DFT results

We ran DFT-r2SCAN on FePd8Cu2 intermetallic (C2/m, #12) (+1% biaxial strain in the (001) plane) and found that its total magnetic moment per atom is 0.5 μB per atom.

We ran DFT (LDA) on Co3Rh5 intermetallic (P4/mmm, #123) and found that its total magnetic moment per atom is 0.6 μB per atom.

We ran DFT-r2SCAN on PuIn3 (P4/mmm) (+1.6% biaxial strain in the (001) plane) (remark: not the ground state) and found that its total magnetic moment per atom is 0.0 μB per atom.

When L11 PtCo is calculated with BEEF-vdW, the total magnetic moment per atom is 1.1 μB per atom. In experiments on PtCo (CuAu type, P4/mmm), the saturation moment per atom is 1 μB (0 K, ordered state).

We ran WC on Cr2Ru3Al (P4/mmm) and found that its total magnetic moment per atom is 0.5 μB per atom.

When Ca2Co3Cd intermetallic (R-3m, #166) is calculated with DFT (LDA), the total magnetic moment per atom is 0.5 μB per atom.

We ran LAK on FeBiO3 (Pm-3m) (remark: not the ground state) and found that its total magnetic moment per atom is 0.0 μB per atom. Experimentally, FeBiO3 (perovskite) has a saturation moment per atom of 0.01 μB (in a saturating field, 5 K, weak ferromagnetism of canted antiferromagnet, epitaxial film, SQUID magnetometry).

We ran DFT (LDA) on Co3Ag2Cu2 (C2/m) and found that its total magnetic moment per atom is 0.6 μB per atom.

We ran DFT-r2SCAN on TiV2NbO8 (titanium vanadium niobium oxide) (C222, #21) and found that its total magnetic moment per atom is 0.2 μB per atom.

When Mn2Fe3Pt2Pd intermetallic (Pmm2, #25) is calculated with DFT-r2SCAN (remark: not the ground state; doubtful: it relaxed to a cell whose proportions differ from the given one's by over 8%), the total magnetic moment per atom is 2.3 μB per atom.

We ran PBEsol+SOC on ordered MnGa0.5Al0.5 (P4/mmm, #123) and found that its total magnetic moment per atom is 0.9 μB per atom.

When UFe2Si2 (uranium iron silicide) (I4/mmm, #139) is calculated with optB88-vdW (remark: doubtful: the cell isn't fully relaxed), the total magnetic moment per atom is 0.2 μB per atom.

When Mn2PdFe9 intermetallic (P4/mmm, #123) is calculated with vdW-DF2, the total magnetic moment per atom is 1.7 μB per atom.

We ran DFT-r2SCAN on CdMn2O4 (cadmium manganese oxide) (Imma, #74) and found that its total magnetic moment per atom is 0.3 μB per atom.

We ran DFT-PBEsol on TiVO4 (titanium vanadium oxide) (I-4m2, #119) (on the lattice of TiNbO4) and found that its total magnetic moment per atom is 0.2 μB per atom.

We ran LDA (VWN) on B19 TiAu (-1.5% uniaxial strain along [010]) and found that its total magnetic moment per atom is 0.2 μB per atom.

When a sheet of VOCl (+4.8% biaxial strain in its plane) is calculated with WC, the total magnetic moment per atom is 0.7 μB per atom.

We ran WC on FeGaAl intermetallic (Pmmm, #47) and found that its total magnetic moment per atom is 0.0 μB per atom.

We ran r2SCANh on NiGaF5 (Immm) (on the lattice of ZnGaF5) and found that its total magnetic moment per atom is 0.3 μB per atom.

When Fe4Pt6CoNi intermetallic (P4/mmm, #123) (at 2 GPa) is calculated with DFT-r2SCAN, the total magnetic moment per atom is 1.5 μB per atom.

We ran DFT-PBEsol on ZrMn2Ga3 intermetallic (P4/mmm, #123) and found that its total magnetic moment per atom is 0.0 μB per atom.

We ran DFT (LDA) on TiTaCo4Ir2 (Pmm2) and found that its total magnetic moment per atom is 0.0 μB per atom.

When Rb3CrH6 (rubidium chromium hydride) (Fm-3m, #225) is calculated with PBEsol+SOC, the total magnetic moment per atom is 0.3 μB per atom.

When Ti3Co5Al2 intermetallic (P4/mmm, #123) (-1.2% biaxial strain in the (001) plane) is calculated with DFT-r2SCAN (remark: doubtful), the total magnetic moment per atom is 0.3 μB per atom.

We ran DFT-PBEsol on MnPdNiGa intermetallic (I-4m2, #119) and found that its total magnetic moment per atom is 1.0 μB per atom.

When Ag2Co3 intermetallic (I4/mmm, #139) is calculated with DFT-PBEsol, the total magnetic moment per atom is 1.0 μB per atom.

When C6H8Cl6Cu2N4 (P-1) (-2.4% biaxial strain in the (001) plane) is calculated with rVV10 (remark: not the ground state), the total magnetic moment per atom is 0.1 μB per atom.

We ran DFT-PBEsol on LaFe4Al8 intermetallic (I4/mmm, #139) (-1.5% biaxial strain in the (001) plane) and found that its total magnetic moment per atom is 0.4 μB per atom.

When Li2CrBr4 (C2/m) is calculated with DFT-PBEsol, the total magnetic moment per atom is 0.0 μB per atom.

When O (P41212) is calculated with rVV10, the total magnetic moment per atom is 1.0 μB per atom.

We ran MS-PBEl on CrRh6Au intermetallic (P4/mmm, #123) and found that its total magnetic moment per atom is 0.1 μB per atom.

When ScIrCo2 intermetallic (P4/mmm, #123) (on the lattice of ScIrRh2) is calculated with DFT-HSE06, the total magnetic moment per atom is 0.9 μB per atom.